## fcc Rh Σ11 (113)[1-10] symmetric tilt GB with Al at the boundary, on Rh sites, solute coverage 2.78 atoms/nm²
r2SCAN results
shortest Al-Rh distance: 2.49 Å
Bader charge of the Al solute: 2.09 e
expansion normal to the boundary, relative to the clean one: -0.01 Å